First-principles data

Task: estimate the LDA result for ordered Na0.25Li0.75F (Pm-3m, #221).
Answer: calculated electronic band gap 8.10 eV